α-cristobalite SiO2(101) with 4.9 single silanols per nm², reaction Zn-O-H* + GaMe3 → Zn-O-GaMe2* + CH4 (next cycle's ligand exchange; following O-H* + ZnMe2 → O-ZnMe* + CH4 and then O-ZnMe* + H2O → O-Zn(OH)* + CH4; the grafted Zn is bonded to one O and one OH of the surface), 1.63 nm² cell
functional: r2SCAN+rVV10
zero-point correction to the activation barrier (from the adsorbed state): -0.11 eV
zero-point correction to the transition-state energy (relative to the separated reactants): -0.05 eV
zero-point correction to the adsorption energy before reaction: 0.06 eV
zero-point correction to the reaction energy (from the separated reactants to the separated products): 0.03 eV

(001) SnF$_4$, ligand transfer F* + Sn(acac)2 → acac* + SnF(acac), which hands acac to a top Sn atom (originally bonded to 6 F), A = 1.65 nm² per surface cell
functional: r2SCAN+rVV10
remark: the saddle covers only a later part of the step
zero-point correction to the activation barrier (from the start of the path): -0.01 eV
zero-point correction to the transition-state energy (relative to the separated reactants): 0.00 eV

clean buckled-dimer Ge(100)-p(2×2), reaction Zr(NMe2)4 → Zr(NMe2)3* + NMe2* (dissociative adsorption), lateral cell area of 1.28 nm²
functional: r2SCAN+rVV10
remark: crowded by its periodic images; the saddle may be that of another motion
zero-point correction to the activation barrier (from the adsorbed state): -0.02 eV
zero-point correction to the transition-state energy (relative to the separated reactants): 0.04 eV

monoclinic ZrO$_2$($\bar{1}$11) surface, hydroxylated to 2.3 terminal OH nm⁻² and 2.3 bridging OH nm⁻², with 2.3 H$_2$O nm⁻², reaction O-H* + InMe3 → O-InMe2* + CH4 (first ligand exchange), lateral cell area of 1.33 nm²
functional: r2SCAN+rVV10
remark: other bonds change too
zero-point correction to the activation barrier (from the adsorbed state): -0.12 eV
zero-point correction to the adsorption energy before reaction: 0.06 eV

β-Si3N4(0001) with 6.0 NH2 and 6.0 NH per nm², etch step (*N)SiF3 + H(g) → *N• + SiHF3(g) (H• breaking the last Si-N back bond, from the Si side; once the site has reacted with 2 HF), 1.50 nm² cell
functional: r2SCAN+rVV10
remark: the saddle covers only a later part of the step
zero-point correction to the activation barrier (from the adsorbed state): 0.12 eV
zero-point correction to the transition-state energy (relative to the separated reactants): 0.17 eV

(110) ZnF$_2$, ligand transfer F* + SiHCl(CH3)2 → H* + SiFCl(CH3)2, which hands H to a top Zn atom (originally bonded to 5 F), A = 1.65 nm² per surface cell
functional: r2SCAN+rVV10
zero-point correction to the activation barrier (from the adsorbed state): -0.01 eV
zero-point correction to the transition-state energy (relative to the separated reactants): 0.02 eV
zero-point correction to the adsorption energy before reaction: 0.03 eV
zero-point correction to the reaction energy (from the separated reactants to the separated products): -0.04 eV

6-fold site of α-AlF$_3$(01$\bar{1}$2), ligand transfer F* + B(CH3)3 → CH3* + BF(CH3)2, which hands CH3 to a top Al atom (originally bonded to 6 F), A = 1.92 nm² per surface cell
functional: r2SCAN+rVV10
remark: the saddle may be that of another motion
zero-point correction to the activation barrier (from the adsorbed state): -0.04 eV
zero-point correction to the transition-state energy (relative to the separated reactants): 0.04 eV

aminated monoclinic HfO2(001), with 3.8 bridging NH2 and 3.8 bridging OH per nm², reaction N-H* + SiH3(NiPr2) → N-SiH3* + HNiPr2 (first ligand exchange), lateral cell size 1.06 nm²
functional: r2SCAN+rVV10
zero-point correction to the activation barrier (from the adsorbed state): -0.06 eV
zero-point correction to the transition-state energy (relative to the separated reactants): -0.05 eV
zero-point correction to the adsorption energy before reaction: 0.01 eV
zero-point correction to the reaction energy (from the separated reactants to the separated products): 0.03 eV

clean (110) surface of InP, etch step XeF2(g) → 2 F (each on 1 In) + Xe (near the surface, with no covalent bond to it) (XeF2 breaking its Xe-F bond), A = 1.47 nm² per surface cell
functional: r2SCAN+rVV10
zero-point correction to the activation barrier (from the adsorbed state): -0.03 eV
zero-point correction to the transition-state energy (relative to the separated reactants): -0.03 eV
zero-point correction to the adsorption energy before reaction: 0 eV
zero-point correction to the reaction energy (from the separated reactants to the product): -0.01 eV

adsorbate-free MgO(100), reaction Si2Cl6 → SiCl3* + SiCl3* (dissociative adsorption; SiCl3 = trichlorosilyl), lateral cell area of 1.41 nm²
functional: r2SCAN+rVV10
zero-point correction to the activation barrier (from the start of the path): -0.02 eV
zero-point correction to the transition-state energy (relative to the separated reactants): 0.00 eV
zero-point correction to the reaction energy (from the separated reactants to the product): 0.02 eV

bare GaN(10-10), etch step PF3(g) → F (on 1 Ga) + PF2 (on 1 Ga and 1 N), with the surface's Ga-N formed, and Ga-N parted (PF3 breaking its P-F bond), 0.99 nm² cell
functional: r2SCAN+rVV10
remark: the path starts from an adduct; the saddle covers only a later part of the step
zero-point correction to the activation barrier (from the adsorbed state): -0.01 eV

Ru(10-10) with 6.5 Cl per nm² on its terrace, etch step *RuO2 + *Cl → RuO2Cl(g) (the Ru is an adatom, and takes Cl from the terrace), 0.92 nm² cell
functional: r2SCAN+rVV10
remark: r2SCAN+rVV10's magnetism here may be an artefact
zero-point correction to the activation barrier: -0.01 eV

clean (110) surface of GaP, etch step *GaF2 + HF(g) → *GaF2-F + H (on 1 P), where F is shared with Ga (HF splitting its H-F bond; once the site has reacted with 2 HF), A = 1.25 nm² per surface cell
functional: r2SCAN+rVV10
zero-point correction to the activation barrier (from an intermediate): -0.02 eV
zero-point correction to the transition-state energy (relative to the separated reactants): -0.07 eV
zero-point correction to the adsorption energy before reaction: 0.04 eV
zero-point correction to the reaction energy (from the separated reactants to the product): 0.01 eV

otherwise H-passivated Ge(001)-2×1 surface, reaction H2O(g) → OH* + H* (dissociative adsorption; OH goes to the Sn atom and H to the Ge atom) at the two atoms of one dimer (bare Ge and bare Sn), lateral cell area of 2.56 nm²
functional: r2SCAN+rVV10
zero-point correction to the activation barrier (from the adsorbed state): -0.18 eV
zero-point correction to the transition-state energy (relative to the separated reactants): -0.09 eV
zero-point correction to the adsorption energy before reaction: 0.09 eV
zero-point correction to the reaction energy (from the separated reactants to the product): -0.03 eV

H-covered InN(000-1), reaction NH2(g) + H* → NH3(g) (abstraction by a radical) at a surface N atom, H on three top atoms in four, 1.30 nm² cell
functional: r2SCAN+rVV10
zero-point correction to the activation barrier (from the adsorbed state): -0.14 eV
zero-point correction to the transition-state energy (relative to the separated reactants): -0.02 eV
zero-point correction to the adsorption energy before reaction: 0.13 eV
zero-point correction to the reaction energy (from the separated reactants to the separated products): 0.10 eV

bare GaAs(110), etch step (*As)2(*AsH)GaF → the surface without it + GaF(g) (GaF leaving; once the site has reacted with 1 HF), 1.35 nm² cell
functional: r2SCAN+rVV10
remark: a structure isn't fully relaxed; it's only for a move to another site; the saddle may be that of another motion
zero-point correction to the activation barrier: -0.05 eV